Simulation summary

trigonal WMo2Te4Se2 (No. 156) was studied in r²SCAN+rVV10, where its slope of E_g versus pressure equals 58.6 meV/GPa, its computed derivative of the band gap with respect to ln V equals -1.84 eV, its computed a_V (lowest direct gap) equals -1.84 eV and its incompressibility K equals 31.4 GPa.